First-principles data

1. (001)-oriented LaTiGe2 surface [No. 63], 10.4-Å-thick slab: PET-OMat-S (machine-learned potential) surface energy per unit area 1.2 J/m2
2. CoIr3 [No. 44]: PBE average nearest-neighbor distance around Ir (CN = 12) 2.696 Å
3. (11-20)-oriented SrMg2N2 surface [No. 164], 3.6-Å-thick slab: PBE+D3(BJ) IP 2.5 eV
4. PdNi5 [No. 12]: r2SCAN density of states N(E) averaged over approximately EF ± 0.2 eV 1.212 states/eV per atom, spin polarization near EF -77.05 %, maximum local spin moment 0.849 μB
5. WSn2 [P6222], (0001) surface, 12.5 Å film: r2SCAN average nearest-neighbor distance ⟨dNN⟩ 2.786 Å, slab thickness between the outermost nuclei 10.28 Å, closest atom–atom distance 2.674 Å
6. In2PSb [P3m1]: PBE volume per atom 31 Å³/atom
7. (110)-oriented Ti2CuAl surface [No. 47], 4.7-Å-thick slab: PBE density of states N(E) averaged over approximately EF ± 0.2 eV 1.371 states/eV per atom
8. rocksalt TaC: PBE density of states N(E) averaged over approximately EF ± 0.2 eV 0.319 states/eV per atom, mean magnitude of the group velocity on the Fermi surface 9.505 10⁵ m/s
9. (001)-oriented LiSrSbS3 surface [No. 14], 12.1-Å-thick slab: PBE theoretical E_gap 1.8 eV
10. (11-20)-oriented CoNiSi4 surface [No. 166], 5.7-Å-thick slab: WC work function 4.8 eV
11. NbWSe2Te2 [No. 156], bromine incorporated on the tellurium sublattice (site 1 of 4), 1 in every 12 substituted: PBE+D3(BJ) cell parameter a 3.427 Å, cell parameter along the c axis 26.18 Å, average distance from the dopant site to its 3 nearest neighbors 2.620 Å, volumetric strain based on volume per atom -0.911 %
12. PtPdGe2 [No. 31]: AM05 density of states N(E) averaged over approximately EF ± 0.2 eV 0.254 states/eV per atom